When La3MnAlSe7 (P63, #173) is calculated with r2SCAN+rVV10, the effective mass of electrons in the (001) plane is 15 mₑ and the electron m* (∥ c) is 2.3 mₑ.